Simulation summary

formula; symmetry; method; volume [Å³ per atom]
chalcopyrite LiInTe2; -; r²SCAN; 33
Au2SnSeS2; No. 36; HSE06+D3; 25
Sc5Rh3; No. 193; r²SCAN; 19
Cu3In; No. 194; PBEsol; 14
Li2PdH2; No. 139; r2SCAN+rVV10; 10
Ti4GaC2; No. 194; r2SCAN+rVV10; 13
CuV2Te4; No. 12; r²SCAN; 24
MoCr3; Cmcm; r²SCAN; 13